First-principles data

With RPBE, we obtain for the fcc Cu Σ5(310)[001] symmetric tilt grain boundary with substitutional Ta (one Ta atom per 0.20 nm² of GB area, tension normal to the GB at 0 K, lateral lattice parameters fixed, 40-site bicrystal, minimum width 3.6 Å, GB spacing 12 Å) (remark: not checked against measurements; usually a few % past an instability) an ideal tensile strength (maximum normal stress) of 16.9 GPa.
Calculations on CdSe [F-43m] (in tension along [111], other stresses relaxed) with PBEsol (remark: the same calculation in r2SCAN missed its lab check) yield an ideal strength in tension (first peak of the true stress vs. strain curve) of 8.96 GPa.
With RPBE, we obtain for a Σ9 (221)[1-10] symmetric tilt grain boundary in face-centred cubic Au with Sn replacing Au at the boundary (one Sn atom per 0.51 nm² of GB area, tension normal to the GB at 0 K, lateral lattice parameters fixed, 76-site bicrystal, minimum width 5.8 Å, GB spacing 13 Å) (remark: not checked against measurements; usually a few % past an instability) an ideal tensile strength (maximum normal stress) of 5.7 GPa.
Calculations on HfN [Fm-3m] (in tension along [110], other stresses relaxed) with PBEsol (remark: the same calculation in r2SCAN missed its lab check; in r2SCAN an instability sets in before the peak) yield an ideal strength in tension (first peak of the true stress vs. strain curve) of 50.5 GPa.
Calculations on an ordered alloy with Si on 1 of 8 Ga sites in GaN [P63mc] (wurtzite structure, neutral Ga7SiN8 cell of symmetry P3m1, in tension along [0001], other stresses relaxed) with RPBE (remark: not checked against measurements; earlier instabilities weren't tested) yield an ideal strength in tension (first peak of the true stress vs. strain curve) of 18.7 GPa, an engineering strain corresponding to the ideal tensile strength of 10.9 % and an ideal tensile strength change (σ_alloy − σ_host)/σ_host of -28.4 %.
Calculations on MoSi₂ [No. 180] (C40 crystal, stretched in the [10-10] direction, cell otherwise free to relax) with r2SCAN (remark: this method missed its lab check; treated as a metal, though r2SCAN gives it a small gap) yield an ideal strength in tension (first peak of the true stress vs. strain curve) of 25.7 GPa and a ratio of theoretical strength to Young's modulus (σth/E) of 0.064.
Calculations on AlSb [No. 216] (under uniaxial tension along [111], all other stress components relaxed) with RPBE (remark: the same calculation in r2SCAN missed its lab check) yield an ideal strength in tension (first peak of the true stress vs. strain curve) of 8.84 GPa.
Calculations on ZnO [No. 186] (B4 phase, fixed isotropic pressure 4 GPa, tensile axis [0001], all other stresses relaxed, hydrostatic state as the reference for stress and strain) with PBEsol (remark: not checked against measurements) yield an ideal strength in tension (first peak of the true stress vs. strain curve) of 34.3 GPa and an engineering strain corresponding to the ideal tensile strength of 20 %.